{"compound": "AuAs", "space_group": "P-3m1", "method": "rMS-RPBEl", "remark": "doubtful", "mean Fermi velocity [10⁵ m/s]": 8.451}